cubic zinc telluride / PBEsol, with HSE06's band energies / hole momentum relaxation time 42 fs / μh (best axis, full matrix elements) 150 cm2/V·s / thermopower magnitude at a hole density of 10¹⁸ cm⁻³ from the same model 420 μV K⁻¹ / hole DOS effective mass from the HSE06 band structure 0.72 m0 / product of the electron mobility and the 3/2 power of the relative DOS effective mass 50 cm2/V·s / μ(m*_DOS/m0)^(3/2) for holes 96 cm2/V·s
Cu5O2(AsO4)2 (P-1) / r2SCAN+U with the gap of HSE06, with independent particles / film extinction coefficient at 193 nm 0.48 / thin-film refractive index (n) at λ = 193 nm 1.97
Ba2SrWO6 (C2/m), (111) surface / r2SCAN (remark: perhaps lowered by a distortion) / γ_surf 0.9 J m⁻²
monoclinic Pt₄V₂O₉ (#15) / r2SCAN+U (remark: without scattering by spins) / κL along a at room temperature (BTE, r2SCAN+U) 5.80 W/mK / b-axis κL at room temperature from the phonon BTE with r2SCAN+U 4.39 W/mK / κph ∥ c (300 K, BTE, r2SCAN with Hubbard U) 7.09 W/mK / maximum directional κL at room temperature from the r2SCAN+U phonon Boltzmann transport equation 7.27 W/mK / average κL at room temperature without isotope scattering (r2SCAN+U, phonon BTE) 5.70 W/mK
tetragonal BaSc₂O₂ (#139) / r2SCAN+rVV10, for the best-conducting or the mean polarisation (remark: above a zero of ε1 at 0.24 eV that is too damped to count) / lowest plasmon energy for the most conductive or the average polarisation 11.46 eV
orthorhombic Th₂Se₅ (#60) / perturbation theory (r2SCAN) / ε∞ used in AMSET 19.4
orthorhombic Y₃Co₂Ge₃ (#63) / r2SCAN / density 6.54 g/cc / energy relative to the most stable decomposition products 11 meV atom⁻¹ / cohesive energy per atom 4.91 eV/atom / density of states at the Fermi level 0.32 per eV per atom
triclinic Na₄PbO₄ (sodium orthoplumbate) (#2) / r2SCAN / atomic volume 15 Å^3/atom
hexagonal CaLuHg₆(0001) surface (#187) / r2SCAN / γ_surf 0.6 J m⁻²
rhombohedral Ca₃NiMnO₆(123̄2) surface (#167) / r2SCAN / γ_surf 1.4 J m⁻²
rhombohedral Er₄C₂O (#166) / r2SCAN / density 9.46 g/cc / energy relative to the most stable decomposition products 8 meV atom⁻¹ / density of states at the Fermi level 0.29 per eV per atom
PbC4O4 (I4/mcm), (100) surface / r2SCAN+rVV10 / γ_surf 0.4 J m⁻²
monoclinic Cu₂CdGeTeS₃ (#8), temperature: 600, carriers: holes, doping: 19 / r2SCAN's bands with HSE06's correction to the gap (with spin-orbit coupling) / bandgap calculated with spin–orbit coupling (SOC) 1.23 eV
K2PbO3 (Cmc21) / r2SCAN / shear modulus 19 GPa / E-modulus 50 GPa
Y2Te4O11 (C2/c), start: r²SCAN / G0W0@r2SCAN / minimum over k of Ec(k) − Ev(k) in r2SCAN-based G0W0 5.47 eV / energy difference between the lowest direct and fundamental quasiparticle gaps (G₀W₀, r²SCAN starting point) 0.08 eV
monoclinic Zr₂Mo₂C₃ (#12) / r2SCAN / Ep,mid/Ep,max of the three principal plasma energies 0.90 / flat-surface absorptance averaged over the solar spectrum 47 % / T_vis (daylight, 10 nm thick film) 22 % / LSPR quality factor −ε′/ε″ (λ = 633 nm) 0.00 / R(633 nm) 51 % / variation of reflectance R with polarisation at 633 nm 9 points